Simulation summary

gaseous SeCl4, name: selenium tetrachloride | binary-encounter-Bethe (BEB) theory on G0W0 levels//ωB97X-D3(BJ) (remark: this method missed its lab check) | peak value of the total electron ionisation cross-section Q_ion 17.9 Å²
La2Si2O7 in the amorphous state, one H2O molecule, at the bottleneck of one simulation cell, centered 1.57 Å from the nearest atom of the unperturbed glass, shortest guest–host contact H···O 1.39 Å | r²SCAN on r²SCAN+rVV10 geometries (remark: not checked against measurements; a learned potential made the glass; bonds of the glass change; for the intact gas, which may also react with the glass; what the saddle joins is unconfirmed; the barrier is only a lower bound for its path; a lower path may be missing) | gas permeation barrier, taken as the maximum insertion energy along the easiest path through the glass with respect to the free gas 0.97 eV | energy barrier for diffusion along the easiest path through the glass (highest point minus lowest-energy site) 1.84 eV
tetrakis(dimethylamino)tin (TDMASn) adsorbed on the bare Pd(111) surface, molecular adsorption, coverage 0.95 nm⁻² | r²SCAN+rVV10 (remark: partly dissociated, with a bond stretched by over 18%) | net charge of the adsorbed species by Bader partitioning 0.17 e | change in surface work function due to the adsorbate -1.21 eV
amorphous Ga-Zn oxide (Ga:Zn = 2:1), O atom (neighbours Ga at 1.87 Å (which has 5 O), Zn at 1.87 Å (3 O), Zn at 1.93 Å (4 O)), defect-free, quenched sample 2, 1 eV broadening, energy scale calibrated to ZnO's measured peak | LAK with a full core hole on r²SCAN geometries (remark: such values missed their lab check; a learned potential made the glass) | O K-edge absorption threshold (taken at a cross-section of 0.25 Mb) 531.69 eV | O K-edge XAS centroid (528–548 eV) 538.82 eV | position of the 1st of 3 absorption peaks at the O K edge 534.4 eV | hν at the 2nd of 3 O K-edge absorption maxima 536.7 eV | E_peak (O K-edge absorption, peak 3 of 3) 541.0 eV